| Formula | System | Method | Remark | log10 of the forward rate constant in s⁻¹ at 200 °C | log10 of the forward rate constant in s⁻¹ at 300 °C | log10 of the forward rate constant in s⁻¹ at 400 °C |
|---|---|---|---|---|---|---|
| reaction Ir(hfac)(CO)2* → Ir(CF3C(O)CC(CF3)O)(CO)2* + H* on Ir(111) precovered with 23.0 B per nm² | 1.61 nm² cell, hfac: hexafluoroacetylacetonate | harmonic transition-state theory on RPBE//rev-vdW-DF2 | the surface itself rearranges; the layer rearranges into a higher form than its reference, and a lower one may exist; the layer has a lower arrangement that the search missed; the search may have missed a lower arrangement of the layer; may be too fast, as any rise to the separated fragments isn't counted | -5.4 | -2.0 | 0.4 |